- near-surface P out-diffusion in C54-TiSi2(111) (Si-terminated), axes a < b < c, 1.5 P atoms/nm², from its most stable site 2.15 to 4.3 Å deep to that up to 2.15 Å deep: RPBE on rescaled rev-vdW-DF2 geometries (remark: not checked against measurements; the clean surface is partly reconstructed; metastable, as a structure with a displaced host atom lies over 1 eV lower; the saddle leads to a state with a displaced host atom; not the effective barrier, as the route passes a lower minimum that would trap the atom) saddle-point energy relative to the initial site, ZPE not included 0.03 eV